DFT results

- gaseous BBr2(NHMe2), name: dibromo(dimethylamine)boron: ωB97M-V//ωB97X-D3(BJ) (remark: not checked against measurements) electron affinity E(optimized neutral) − E(optimized anion) 0.48 eV
- gaseous AsMe2(OSiMe3), name: dimethyl(trimethylsiloxy)arsine: ωB97M-V//ωB97X-D3(BJ) (remark: not checked against measurements; the ion is at best metastable) EA (adiabatic, anion made up of loosely associated fragments) -0.30 eV, VDE of the anion (dissociated into weakly bound fragments) 1.96 eV
- gaseous NbCl3(OSiMe3), name: trichloro(trimethylsiloxo)niobium: ωB97M-V//ωB97X-D3(BJ) (remark: not checked against measurements) electron affinity E(optimized neutral) − E(optimized anion) 2.01 eV
- gaseous Ni(CO)3(NCMe), name: (acetonitrile)tricarbonylnickel: PBE0-D3(BJ)//ωB97X-D3(BJ) (remark: not checked against measurements; the double hybrid and the other functionals disagree; the ion may have a lower form) EA (adiabatic, anion made up of loosely associated fragments) 1.05 eV